Computed values

Compound	Space group	Case	Method	Calculated VBM–CBM gap [eV]	lab value
Rb$_2$MnCu$_2$Te$_4$	-	film, in (110) orientation,, ≈8-Å-thick layer with the outermost Te substituted by Se, indices in the ordered crystal's lattice basis	HSE06	0.0	-
Pb2Sn2S3Te	Amm2	-	r²SCAN+rVV10+SOC	0.2	-
La$_2$NiAgZn(0 1 0) surface	P2$_1$/m, #11	slab thickness = 6.7 Å	HSE06	0.0	-
LaYNiCu(0 1 0) surface	Amm2, #38	slab thickness = 7.5 Å	PBEsol	0.0	-
IrRhZn$_4$Si$_2$(11$\bar{2}$0) surface	P$\bar{6}$m2, #187	slab thickness = 10.1 Å	r2SCAN	0.0	-
Ti$_4$CoZn$_3$(1 1 0) surface	P4/mmm, #123	slab thickness = 4.3 Å	HSE06	0.0	-
MoRuGe	-	film, in (11$\bar{2}$0) orientation,, ≈8-Å-thick layer, indices in the ordered crystal's lattice basis	HSE06	0.0	-
Co$_6$BSn$_2$(1 1 1) surface	Fm$\bar{3}$m, #225	slab thickness = 8.6 Å	HSE06	0.0	-
Fr$_5$Br$_4$I(1 0 0) surface	Immm, #71	slab thickness = 7.9 Å	HSE06	4.1	-
La$_2$InGe(0 1 0) surface	Amm2, #38	slab thickness = 4.6 Å	HSEsol	0.0	-
PdAu$_4$Ag$_3$(1 0 0) surface	I4/mmm, #139	slab thickness = 10.1 Å	HSE12s	0.0	-
lead monosulfide (PbS)	P6$_3$/mmc, #194	(11$\bar{2}$0) face, slab thickness = 4.1 Å	HSE06	2.1	bulk PbS (phase not stated): band gap 0.41 eV (bulk value)
Zn$_3$CdHg$_2$S$_6$	P1, #1	-	HSE06	2.0	-
Te2O2SeS	Pm	-	SCAN0	3.1	-
Cu$_4$Mg$_2$SiGeSe$_4$S$_4$	Amm2, #38	-	MN12-SX	1.7	-
A-type yttrium sesquioxide(10$\bar{1}$1) surface	P$\bar{3}$m1, #164	slab thickness = 11.1 Å	HISS	1.6	bulk Y2O3 (Ia-3): band gap 5.6 eV (approximate)
Hf$_3$MnN(1 1 0) surface	Cmcm, #63	slab thickness = 9.3 Å	PBEsol	0.0	-
Hf3TiP4	P3m1	(11-20) surface, 5.4 Å film	HSE06	0.0	-
Cd3Zn2S5	-	(100) film, about 8 Å thick ({110} on the underlying cubic axes), with O for the outermost S	HSE06	2.0	-
Cd3Zn2SeTe4	Cm	-	evGW@r²SCAN	1.6	-
BaSrTe$_2$(1 1 0) surface	P4/mmm, #123	slab thickness = 6.8 Å	MS0	2.4	-
vanadium(III) oxyfluoride (VOF)	Pnma, #62	(1 0 0) face, slab thickness = 10.5 Å	HSE06	3.0	-
TaVW$_4$(1 1 0) surface	P4/mmm, #123	slab thickness = 8.9 Å	r2SCAN	0.0	-
La2Y3	R-3m	(0001) surface, 14.5 Å film	BEEF-vdW	0.0	-